Simulation summary

Y2O2(SO4) in C2/c | DFT (r2SCAN) | first moment of the normalized yttrium partial phonon density of states 183 cm^-1 | first moment of the normalized sulfur partial phonon density of states 698 cm^-1 | first moment of the normalized oxygen partial phonon density of states 489 cm^-1
cubic magnesium peroxide | DFT (r2SCAN) | first moment of the normalized magnesium partial phonon density of states 343 cm^-1 | first moment of the normalized oxygen partial phonon density of states 466 cm^-1
Ca4AsNSe in I4mm | DFT (r2SCAN) | first moment of the normalized calcium partial phonon density of states 178 cm^-1 | first moment of the normalized arsenic partial phonon density of states 125 cm^-1 | first moment of the normalized nitrogen partial phonon density of states 419 cm^-1 | first moment of the normalized selenium partial phonon density of states 104 cm^-1
InCuSiSe4 in I-4 | r2SCAN+rVV10 | first moment of the normalized copper partial phonon density of states 120 cm^-1 | first moment of the normalized indium partial phonon density of states 123 cm^-1 | first moment of the normalized silicon partial phonon density of states 360 cm^-1 | first moment of the normalized selenium partial phonon density of states 153 cm^-1
magnesium orthostannate (Mg2SnO4) in Pbam | DFT (r2SCAN) | first moment of the normalized magnesium partial phonon density of states 316 cm^-1 | first moment of the normalized tin partial phonon density of states 221 cm^-1 | first moment of the normalized oxygen partial phonon density of states 454 cm^-1
Zn2Mo3N in P4132 | DFT (r2SCAN) | first moment of the normalized molybdenum partial phonon density of states 172 cm^-1 | first moment of the normalized zinc partial phonon density of states 180 cm^-1 | first moment of the normalized nitrogen partial phonon density of states 524 cm^-1
SiAsSe3 in R-3 | r2SCAN+rVV10 | first moment of the normalized silicon partial phonon density of states 364 cm^-1 | first moment of the normalized arsenic partial phonon density of states 149 cm^-1 | first moment of the normalized selenium partial phonon density of states 133 cm^-1
La2TiS5 in Pnma | DFT (r2SCAN) | first moment of the normalized lanthanum partial phonon density of states 115 cm^-1 | first moment of the normalized titanium partial phonon density of states 213 cm^-1 | first moment of the normalized sulfur partial phonon density of states 230 cm^-1
Ir3RuCa2Ba6O18 in Cm | DFT (r2SCAN) | ⟨ωph⟩ 290 cm^-1 | θD (from mean phonon frequency) 557 K | largest gap in the phonon spectrum 35 cm^-1 | ZPE 54.0 meV/atom | specific heat cv at 298 K 0.329 J g⁻¹ K⁻¹
MgPdF6 in R-3 | DFT (r2SCAN) | first moment of the normalized magnesium partial phonon density of states 321 cm^-1 | first moment of the normalized palladium partial phonon density of states 283 cm^-1 | first moment of the normalized fluorine partial phonon density of states 333 cm^-1
BiBa2RbO5 in Immm | DFT (r2SCAN) | first moment of the normalized rubidium partial phonon density of states 64 cm^-1 | first moment of the normalized barium partial phonon density of states 111 cm^-1 | first moment of the normalized bismuth partial phonon density of states 156 cm^-1 | first moment of the normalized oxygen partial phonon density of states 323 cm^-1
HfZrS6 in Pm | r2SCAN+rVV10 | first moment of the normalized hafnium partial phonon density of states 130 cm^-1 | first moment of the normalized zirconium partial phonon density of states 194 cm^-1 | first moment of the normalized sulfur partial phonon density of states 260 cm^-1
CdZnSe2 in Pmn21 | r2SCAN+rVV10 | first moment of the normalized cadmium partial phonon density of states 103 cm^-1 | first moment of the normalized zinc partial phonon density of states 141 cm^-1 | first moment of the normalized selenium partial phonon density of states 155 cm^-1
ZrMgTeO6 in P-31c | DFT (r2SCAN) | first moment of the normalized magnesium partial phonon density of states 232 cm^-1 | first moment of the normalized zirconium partial phonon density of states 210 cm^-1 | first moment of the normalized tellurium partial phonon density of states 254 cm^-1 | first moment of the normalized oxygen partial phonon density of states 463 cm^-1
SnCdCu2Se2S2 in Fmm2 | DFT (r2SCAN) | ⟨ωph⟩ 158 cm^-1 | θD (from mean phonon frequency) 303 K | largest gap in the phonon spectrum 22 cm^-1 | ZPE 29.4 meV/atom | specific heat cv at 298 K 0.323 J g⁻¹ K⁻¹
CsEuAsS3 in P21/c | r2SCAN+rVV10 | first moment of the normalized cesium partial phonon density of states 61 cm^-1 | first moment of the normalized europium partial phonon density of states 78 cm^-1 | first moment of the normalized arsenic partial phonon density of states 169 cm^-1 | first moment of the normalized sulfur partial phonon density of states 205 cm^-1